Calculations on BaPd2As2 (C2/m) (at 3 GPa) with GGA-PBEsol (remark: doubtful) yield a near-Fermi-level density of states (DOS, window half-width ≈ 0.2 eV) of 0.462 states/eV per atom. Calculations on AsClSr2 (R-3m) with GGA-PBEsol yield a cell volume per atom of 30.1 Å^3/atom. With HSE, we obtain for SrZnSi2O6 (R-3) a calculated VBM–CBM gap of 5.42 eV. With PET-OMAD-S (machine-learned potential), we obtain for Ga5AlN4Sb2 (P3m1) a cell volume per atom of 15.7 Å^3/atom. With GLLB-SC, we obtain for chalcopyrite CuGaTe2 (+0.5% axial strain in the [110] direction) a CBM effective mass of 0.07 m_e. Calculations on NiV (Pmma) with GGA-PBEsol (remark: without LO-TO splitting) yield a highest phonon wavenumber at q = 0 (without LO–TO splitting) of 308 cm^-1. With LDA, we obtain for Mo4S6TeSe (P1) (remark: doubtful: it includes the strain energy of another functional's geometry) a ΔEf of -0.94 eV per atom. Calculations on FeSi-type RuSi (P2_13) (+2.4% [110] uniaxial strain, lateral dimensions fixed) with r²SCAN yield an energy difference ΔE with respect to the unstrained lattice of 8.739 meV per atom and a tension-positive uniaxial stress of 8.712 GPa.